Computed values

Within HSE06+D3, a freestanding sheet of NiO2 [P6_3mc, hexagonal] (4-layer stack) is found to have a computed direct band gap of 2.895 eV.
Within r²SCAN+D3(BJ)-ATM, the (001) surface of BaH4O2Br2 [C2/c] (15.2 Å film) is found to have a computed direct band gap of 5.184 eV.
The (010) surface of InAl2Sb3 [Imm2] (6.7 Å film) was studied in r2SCAN, where its computed direct band gap equals 0.829 eV.
A freestanding sheet of Hf2Sn2PtSe10 [Cm, monoclinic] (2-layer stack) was studied in HSE06, where its computed direct band gap equals 1.700 eV.
The (111) surface of Ca2RuH6 [Fm-3m] (8.2 Å film) was studied in evGW0@r²SCAN (remark: doubtful), where its computed direct band gap equals 4.537 eV.
Within HSE06+D3, a freestanding sheet of GaAlS3 [Cmc2_1, orthorhombic] (2-layer stack) is found to have a computed direct band gap of 3.978 eV and a direction-averaged hole mass mh (harmonic mean) of 1.717 m0.
A (0 1 0) slab of IrSbP [P2_1/c, monoclinic] (t_film = 6.2 Å) was studied in HSE06, where its computed direct band gap equals 0.990 eV.
A (0 1 0) slab of Ga4P3Sb [Cm, monoclinic] (t_film = 4.0 Å) was studied in AM05, where its computed direct band gap equals 1.916 eV.